Computed values

| crystal | symmetry | case | measured | theory | calculated band gap [eV] |
|---|---|---|---|---|---|
| w-BN | P63mc | +0.75% biaxial strain in the (0001) plane | unstrained BN (phase not stated): band gap = 6.4 eV (300 K, indirect) | GW (G0W0@PBE) | 6.83 |
| WMoSe3Te | P3m1, #156 | - | - | HSE06 | 1.11 |
| LiHTa2O6 | R3, #146 | at 10 GPa | - | r2SCAN | 3.91 |
| AgHF2 (silver hydrogen fluoride) | R-3m, #166 | at 4 GPa | - | HSE06@PBE | 3.29 |
| LiNaBr2 | P4/mmm | - | - | AM05 | 3.03 |
| HfSnS2Se2 | P3m1 | +2% biaxial strain in the (0001) plane | - | HSE06@PBE | 1.05 |
| B2NAs | R3m, #160 | - | - | r2SCAN | 0.00 |
| PdNiGeSi | Pm, #6 | +2.4% strain along the [100] axis, no transverse cell relaxation | - | optB86b-vdW | 0.00 |